InGaZnO$_4$ in a low-density amorphous state at 4.75 g/cm³, O atom (neighbours Ga at 1.83 Å (which has 4 O), Ga at 1.93 Å (5 O), Ga at 1.99 Å (5 O); 2.71 Å from the defect) at an O vacancy (charge +2; the missing O was bonded to 1 In and 2 Ga; nearest metals In at 2.0 Å, Ga at 2.7 Å, Ga at 3.0 Å, Ga at 3.2 Å and Ga at 3.7 Å) | HSE06 on r²SCAN geometries (remark: such values missed their lab check; a learned potential made the glass; includes a lasting rearrangement of the glass) | ¹⁷O quadrupolar coupling constant C_Q: 3.91 MHz | electric field gradient asymmetry parameter: 0.67